Computed values

We ran r2SCAN+rVV10 on Nb4MoSe10 (R3m) and found that its mean Bader basin volume (Nb) is 13.8 Å³, its mean Bader basin volume (Mo) is 14.5 Å³ and its mean Bader basin volume (Se) is 26.1 Å³. When Sc2CoCu (Fm-3m) is calculated with r²SCAN, the interband ε2 (3 eV) is 8.5 and the interband ε2 (5 eV) is 7.3. We ran r²SCAN on Mg3RuPd2Sn3 (P-62m) and found that its states at the Fermi level per eV per atom of its element (Ru 4d) is 1.04, its states at the Fermi level per eV per atom of its element (Pd 4d) is 0.14, its states at the Fermi level per eV per atom of its element (Sn 5s) is 0.074 and its states at the Fermi level per eV per atom of its element (Sn 5p) is 0.41. We ran r2SCAN+U+rVV10 on HgNi2I6 (P-31m) and found that its electron density of states mass is 8.1 m_e, its effective density of conduction states at 300 K is 5.8e+20 per cm³, its distance to the next conduction band of its spin is 0.01 eV, its hole mass is 1.3 m_e, its hole density of states mass is 5.0 m_e and its effective density of valence states at 300 K is 2.8e+20 per cm³. We ran r²SCAN on InAsO4 (I41/amd) and found that its shear modulus is 60.8 GPa, its Young's modulus is 161 GPa, its Poisson ratio is 0.32, its density is 5.82 g/cm³, its hydrostatic bulk modulus is 144 GPa and its universal anisotropy index is 1.3. When double perovskite Ba2ScNbO6 is calculated with r²SCAN, the electrons per atom (filled shells, O 2p) is 5.1 and the band centre from the valence band top (filled shells, O 2p) is -1.80 eV. We ran r²SCAN on Sc3Zn4In2 (C2/m) and found that its elastic constant (C46) is -3.9 GPa. When Y4AgGa3 (P4/mmm) is calculated with r²SCAN, the nearest neighbours (Y–Ga) is 3.10 Å and the nearest neighbours (Y–Ag) is 3.12 Å. When ZrCuSiP (P4/nmm) is calculated with r²SCAN, the shear modulus is 96.4 GPa, the Young's modulus is 237 GPa, the Poisson ratio is 0.23, the density is 5.83 g/cm³, the hydrostatic bulk modulus is 145 GPa and the universal anisotropy index is 0.13. We ran r²SCAN on VHO (F-43m) and found that its volume is 8 Å³/atom. When CsLi2Ca2Br7 (I4/mmm) is calculated with r2SCAN+rVV10, the electrons per atom (filled shells, Cs 5p) is 6.0, the band centre from the valence band top (filled shells, Cs 5p) is -6.65 eV, the electrons per atom (filled shells, Br 4p) is 5.7 and the band centre from the valence band top (filled shells, Br 4p) is -1.22 eV. When MgIn2Bi2 (Cm) is calculated with r2SCAN+rVV10, the interband ε2 (0.5 eV) is 45, the interband ε2 (0.75 eV) is 37, the interband ε2 (1 eV) is 36, the interband ε2 (1.25 eV) is 46, the interband ε2 (1.5 eV) is 39 and the interband ε2 (2 eV) is 34. When double perovskite La2ZnIrO6 is calculated with r2SCAN shifted to the HSE06 gap, the calculated onset above band gap is 0.04 eV, the onset of direct absorption at 10 per μm is 1.57 eV, the direct absorption at 589 nm is 2.9 per μm and the efficiency of an ideal solar cell 0.5 μm thick by direct absorption is 21.6 %. When BaAg2SnSe2S2 (C2) is calculated with r2SCAN+rVV10 shifted to the HSE06 gap, the refractive index at 589 nm (perpendicular to the bc plane) is 2.64, the refractive index at 589 nm (along b) is 2.90 and the refractive index at 589 nm (along c) is 2.91. We ran r²SCAN on TlCoMnSe3 (P21/m) and found that its sizes of spin moments (with spin-orbit coupling, Co) is 2.18 μB and its sizes of spin moments (with spin-orbit coupling, Mn) is 3.82 μB. We ran r²SCAN on RbK(O2)2 (C2/m) and found that its calculated least direct gap is 0.36 eV.